Simulation summary

Within CCSD(T)//ωB97X-D3(BJ), the electron-induced cleavage of a free MnBr(CO)$_3$ molecule into neutral MnBr(CO)$_2$, the CO⁺ fragment ion and 2 outgoing electrons (remark: not checked against measurements; some of this molecule's thresholds have a large triples correction) is found to have a thermochemical onset at 0 K of 15.23 eV.